monoclinic Ca2 Fe1 N2 (space group No. 12), S replacing N (next to 2 Fe), 1-in-12 replacement by optB88-vdW (remark: not the ground state; doubtful: it includes the strain energy of another functional's geometry) → ΔE_sub 0.2 eV
SiO2 (space group P6322), Pb substituting for Si, 1 in 12 by HSE06 hybrid DFT → ΔE_sub 8.0 eV
Pb2TiNbO6 (space group P4/mmm), Zr substituting for Ti, 1 in 4 by PET-OMat-S (machine-learned potential) → ΔE_sub -0.6 eV
cubic Be1 Cd3 S4 (space group No. 215), Se replacing S, 1-in-16 replacement by r2SCAN meta-GGA → ΔE_sub 0.3 eV
tetragonal Cs1 Na1 Sb1 (space group No. 139), Bi replacing Sb, 1-in-10 replacement by r2SCAN meta-GGA → ΔE_sub 0.2 eV
CdSnO3 (space group Pnma), Tl substituting for Cd, 1 in 8 by HSE06 hybrid DFT → ΔE_sub 2.3 eV
triclinic Ba2 La1 O6 Ru1 (space group No. 2), As replacing O (site 3 of 3), 1-in-18 replacement by DFT (PBEsol) (remark: not the ground state) → ΔE_sub 5.0 eV
monoclinic calcium tellurate (space group No. 13), Sc replacing Ca, 1-in-8 replacement by r2SCAN meta-GGA → ΔE_sub -0.5 eV